First-principles data

Formula  Space group  Case  Functional  Remark  Work function [eV]
CaSnZn  P63mc  (10-10) surface, slab thickness = 8.0 Å  DFT-PBEsol  -  4.20
Mg4RhNi  I422  (100) surface, 12.4 Å film  DFT-r2SCAN  -  3.47
CoCu3Sc4  P4/mmm  (110) surface, slab thickness = 11.2 Å  DFT-HSE06  doubtful  3.56
SeTi3  I-4  (100) surface, slab thickness = 10.1 Å  r2SCAN+SOC  -  3.26
Se8TaZr3  -  isolated sheet  DFT-HSE06  -  5.03
Hf2S3Se3Ta  R3  isolated sheet, 1L nanosheet  rVV10  doubtful  5.07
Rh  -  (0001)-oriented slab, ~13 Å thick  EV93  -  4.41
S3Se5Sn3V  Pm  isolated sheet, layer count 2  r2SCAN+D3(BJ)  doubtful  5.82
CaPtSi  P21/c  (010) surface, 8.6 Å film  MS1  -  3.43
GeTaY  P4/nmm  (100) surface, slab thickness = 10.0 Å  DFT-PBEsol  -  3.74
HfNi3Zn2  P-3m1  (10-10) surface, slab thickness = 7.2 Å  DFT-r2SCAN  -  3.97
YCu3Ga2  P63/mmc  (10-10) surface, 10.6 Å film  DFT-r2SCAN  -  4.37
Co4RuZr5  P4/mmm  (110) surface, slab thickness = 9.0 Å  DFT-r2SCAN  -  3.98
Hf3Ru2Pd  -  (101) film, about 12 Å thick ({310} on the underlying cubic axes)  DFT-PBEsol  -  3.77
CrZrTaC3  Imm2  (010) surface, 4.5 Å film  DFT-HSE06  -  3.53
As2LaPt2Sr  P-3m1  (11-20) surface, slab thickness = 4.3 Å  DFT-PBEsol  -  3.57
HfS2Te2Zr  -  Ti substituting for Hf in a sheet, sublattice concentration 1/6  HSEsol  doubtful: this k-mesh is coarse for a metal  5.07
CoRh4  C2/m  (001) surface, slab thickness = 16.8 Å  DFT-PBEsol  -  5.04
PdSe  R3m  (11-20) surface, 10.6 Å film  rMS-RPBEl  -  5.02
MoW8  I4/mmm  (110) surface, slab thickness = 13.4 Å  DFT-HSE06  -  4.95
Ag7Al  I4/mmm  (100) surface, slab thickness = 6.1 Å  DFT (LDA)  -  4.49
Cr2La3N6  I4/mmm  (101) surface, slab thickness = 3.7 Å  PBEsol+SOC  -  3.09
Ag2Ba4N  P21/m  (010) surface, slab thickness = 3.8 Å  DFT-HSE06  doubtful: the cells may differ in a second way, such as a distortion that only some of them made, so their differences needn't come from the stated change  2.33
MoPtPdNi  P4mm  (110) surface, 7.7 Å film  DFT-r2SCAN  -  4.83